Simulation summary

gaseous WF5Cl⁻, doublet, anion of: chloropentafluorotungsten by ωB97X-D3(BJ) -> maximum bond angle θ(F-W-F) 179 degrees